Task: estimate the r2SCAN meta-GGA result for the (100) surface of NiTe2 (space group Pa-3) (ending in Te over Ni).
Answer: shift of the outer Te atoms toward the vacuum, relative to the slab midplane 0.01 Å

Q: What does r2SCAN meta-GGA give for B9 Cs4 S9 (1 0 0) (space group P-1, #2) (top layer Cs3S, then S, from the bulk band edges)?
A: The valence band maximum below the vacuum level is 4.6 eV.

Task: estimate the r²SCAN+rVV10 with HSE06 band edges result for a Sc self-interstitial (Sc_i) in P1 S1 Sc1 Se3 (space group P-1, #2).
Answer: ZPL energy for electron capture by the +2 charge state 1.22 eV, reorganisation energy λ for electron capture by a centre of charge +2 0.29 eV, mean phonon energy of the q → q − 1 electron-capture transition with q = +2 19 meV, lower limit of the Huang-Rhys parameter for electron capture at q = +2 15.4, classical ΔE_b for nonradiative electron capture at charge +2 0.76 eV and E_em (radiative e⁻ capture, initial charge +2) 0.94 eV

Q: What does HSE06 hybrid DFT give for N replacing Se (N_Se) in Ba5 S1 Se4 (space group Immm, #71) (4j, frac. coords. 0.5 0 0.1)?
A: The (+/0) level relative to the valence band maximum is 0.87 eV, the (+/0) level's depth below the conduction band minimum is 1.96 eV, the (0/−) level relative to the valence band maximum is 1.87 eV and the (0/−) level's depth below the conduction band minimum is 0.97 eV.

Q: What does r²SCAN with HSE06 band edges give for Si replacing As (Si_As) in As2 Ca1 Ga2 (space group R-3m, #166) (in the growth limit that most favours this defect)?
A: The energy of defect formation with the Fermi level at the gap centre is -0.13 eV.

Q: What does r2SCAN meta-GGA give for F1 N1 Sr2 (space group Fd-3m, #227)?
A: The nearest-neighbour Sr–N distance is 2.57 Å and the nearest-neighbour Sr–F distance is 2.76 Å.

Task: estimate the r2SCAN meta-GGA result for Co1 H5 Zr2 (0 0 1) (space group P4/ncc, #130) (top layer 4 Zr, then 4 H and Co and, on the other side, top layer 4 H, then Co).
Answer: mean specific surface energy 2.00 J/m^2 and directionally averaged mean tensile surface stress f 1.0 N/m

Task: estimate the DD-RSH-CAM result for a P vacancy (V_P) in Mg1 P2 Si1 (space group Pna2_1, #33) (site at 0.1 0.15 0.4, multiplicity 4, Wyckoff letter a) (remark: further charges may be stable).
Answer: (3+/2+) level relative to the valence band maximum 0.55 eV, (3+/2+) level's depth below the conduction band minimum 2.17 eV, (2+/+) level relative to the valence band maximum 0.66 eV, (2+/+) level's depth below the conduction band minimum 2.07 eV, (+/0) level relative to the valence band maximum 1.26 eV and (+/0) level's depth below the conduction band minimum 1.47 eV

Q: What does r²SCAN+rVV10 with HSE06 band edges give for Mn replacing W (Mn_W) in 2H-WSe2 (in the growth limit that most favours this defect)?
A: The ΔE_f(q = +1) with the Fermi energy at the VBM is 1.38 eV, the ΔE_f(q = 0) with the Fermi energy at the VBM is 1.58 eV, the ΔE_f(q = -1) with the Fermi energy at the VBM is 2.49 eV, the ΔE_f(q = -2) with the Fermi energy at the VBM is 3.88 eV and the ΔE_f(q = -3) with the Fermi energy at the VBM is 5.71 eV.

Task: estimate the DD-RSH-CAM result for a Ta-on-Y antisite defect (Ta_Y) in M'-type YTaO4.
Answer: (2+/+) level relative to the valence band maximum 4.50 eV, (2+/+) level's depth below the conduction band minimum 2.43 eV, (+/0) level relative to the valence band maximum 5.45 eV, (+/0) level's depth below the conduction band minimum 1.48 eV, (0/−) level relative to the valence band maximum 5.88 eV and (0/−) level's depth below the conduction band minimum 1.05 eV

Task: estimate the r2SCAN meta-GGA result for the (010) surface of monoclinic AlNbO4 (space group C2/m) (ending in AlNbO4 over AlNbO4).
Answer: position of filled surface states above the valence band edge 0.47 eV, unoccupied surface-state depth (E_c − E_ss) 0.13 eV and direction-averaged surface stress (tensile positive) 1.6 N/m

Task: estimate the r2SCAN meta-GGA result for O9 P2 Ti2 (1 0 1) (space group P-1, #2) (top layer O, then O, P, 2 O, OP and 2 O).
Answer: surface energy 0.6 J/m^2